DFT results

When Sc2SrS4 (I422, #97) (on the lattice of SrAl2S4) is calculated with PBEsol (remark: doubtful), the static dielectric constant is 11.9.
We ran HSE06 on InK2CsCl6 (R3, #146) and found that its computed band gap is 5.24 eV.
We ran OFR2 on RhNb2Si2 (P4/mbm, #127) (remark: doubtful: it includes the strain energy of another functional's geometry) and found that its formation energy is -0.68 eV per atom.
We ran PBEsol on VWSiN (Pmm2, #25) (remark: without LO-TO splitting) and found that its highest zone-center phonon frequency is 562 cm⁻¹.
We ran B3LYP on LiCd2GaS4 (I-42m) and found that its computed smallest direct gap is 3.368 eV.
When Zn5SSe2Te2 (R3m, #160) is calculated with PBEsol, the volume is 19.5 Å³ per atom.
When Mg4Ba2Se5S (C2, #5) is calculated with GW (G0W0 from r2SCAN), the computed band gap is 2.99 eV.
We ran HSE06 on GaYOSe2 (P4/nmm, #129) and found that its density is 5.688 g/cm³, its mean distance to the nearest neighbour is 2.319 Å, its lattice constant a is 3.903 Å, its lattice constant c is 12.75 Å and its mean distance from the Ga site to its 6 nearest neighbours is 2.644 Å.
We ran SevenNet-l3i5 (machine-learned potential) on NaCO3 (R-3c, #167) (remark: without LO-TO splitting) and found that its highest zone-center phonon frequency is 1388 cm⁻¹.
We ran r²SCAN on hexagonal ZrO (P-62m) and found that its lattice constant a is 5.286 Å, its lattice constant c is 3.191 Å, its density is 6.918 g/cm³, its mean distance to the nearest neighbour is 2.184 Å and its mean distance from Zr to its 3 nearest neighbours is 2.224 Å.
When Hg3MgSSe2Te (Cm, #8) is calculated with SevenNet-l3i5+D3(BJ) (machine-learned potential), the volume is 29.1 Å³ per atom.
When Ni4PtMn (Cmmm, #65) is calculated with SevenNet-l3i5 (machine-learned potential), the volume is 12.0 Å³ per atom.